Computed values

With PBE, we obtain for MoWNbSi6 (No. 44) (external pressure of 4 GPa) a V/N of 13.7 Å³ per atom.